formula	space group	case	functional	remark	result
NiRh2Zn3	P4/mmm	on the lattice of NiAu2Zn3	DFT-PBEsol	-	300 K lattice-scattering resistivity in the basal plane 9.579 μΩ cm; c-axis resistivity due to electron-phonon scattering at 300 K 12.86 μΩ cm; e-ph coupling constant 0.222; electronic mean free path at T = 300 K 12.66 nm
V2GaC	P6_3/mmc	+3.6% uniaxial strain along [11-20]	DFT-r2SCAN	without LO-TO splitting	top zone-centre optical mode 705 cm^-1